Calculated properties

When the reaction O-H* + ZrCl4 → O-ZrCl3* + HCl at a full inhibitor layer of aniline (bound by aniline + OH* → C6H6N* + H2O; 4.2 per nm²), less one molecule per cell, on a-HfO₂ (6.7 OH/nm²) (supercell area 1.19 nm², p_gas = 10 Pa) is calculated with transition-state theory on r2SCAN+rVV10 (remark: not checked against measurements; one patch of a glass that a learned potential made; with estimated vibrations), the log10 of the site-normalized net reaction rate in s⁻¹ at 150 °C, with competing channels neglected is -1.6, the log10 of the site-normalized net reaction rate in s⁻¹ at 250 °C, with competing channels neglected is 1.2 and the log10 of the site-normalized net reaction rate in s⁻¹ at 350 °C, with competing channels neglected is 2.5.
We ran r2SCAN+rVV10 on the reaction Ta(NtBu)(NMe2)3 → Ta(NtBu)(NMe2)2* + NMe2* (Ta(NtBu)(NMe2)3 = (tert-butylimido)tris(dimethylamido)tantalum) at a full inhibitor layer of aniline (bound by aniline → C6H6N* + ½ H2; 2.7 per nm²), less one molecule per cell, on bare W(110) (1.48 nm² cell) and found that its Bader charge of the reacting W atom at the transition state is 0.38 e, its Bader charge of the reacting Ta atom at the transition state is 2.13 e and its Bader charge of the reacting N atom at the transition state is -1.20 e.
When the reaction [C7H5O2]* + HfCl4 → Cl* + [C7H5O2]HfCl3 at a full inhibitor layer of benzoic acid (bound by PhCOOH + OH* → C7H5O2* + H2O; 3.4 per nm²) on a-SiO₂ (4.1 OH/nm²) (1.45 nm² supercell) is calculated with optB88-vdW//r2SCAN+rVV10 (remark: not checked against measurements; one patch of a glass that a learned potential made; the slab has a lower form), the ΔE_rxn (separated reactants → adsorbed products) is -0.55 eV and the ΔEr for non-interacting reactants going to non-interacting products is 0.56 eV.
When the reaction TiBr4 → TiBr4* (between the inhibitors) at a full inhibitor layer of butanethiol (bound by BuSH → C4H9S* + ½ H2; 5.7 per nm²), less one molecule per cell, on clean ruthenium (0001) surface (1.57 nm² supercell) is calculated with optB88-vdW//r2SCAN+rVV10 (remark: not checked against measurements; the inhibitors move aside, over an unknown barrier; the top may be a constrained point on the way into the layer), the apparent activation energy relative to the separated reactants is 0.15 eV.
When RuO4 adsorbed on a full inhibitor layer of octylphosphonic acid (bound by OctPO3H2 → PC8H18O3* + ½ H2; 5.0 per nm²), less one molecule per cell, on bare TiN(100) (1.78 nm² cell) is calculated with optB88-vdW//r2SCAN+rVV10 (remark: not checked against measurements; its electronic state is in doubt), the adsorption energy for molecular (undissociated) adsorption, negative if favourable is -4.45 eV.
We ran transition-state theory on r2SCAN+rVV10 on bis(ethylcyclopentadienyl)ruthenium adsorbed on a full inhibitor layer of (dimethylamino)trimethylsilane (bound by SiMe3(NMe2) → SiC5H14N* + ½ H2; 1.9 per nm²) on clean copper (110) surface (supercell area 1.08 nm², p_gas = 10 Pa) (remark: not checked against measurements; with estimated vibrations) and found that its lg θeq for molecular adsorption at 250 °C, with no reactions considered is -7.1.